Simulation summary

At the PBE level, InBSb$_{2}$ (P$\bar{4}$m2, #115) (+1% (001) biaxial strain) (remark: without LO-TO splitting) shows a maximum zone-center phonon frequency (no LO-TO splitting) of 464 cm^-1.

According to PBE, an ultrathin sheet of copper lead oxide CuPbO$_{2}$ (remark: without LO-TO splitting) has a maximum zone-center phonon frequency (no LO-TO splitting) of 497 cm^-1.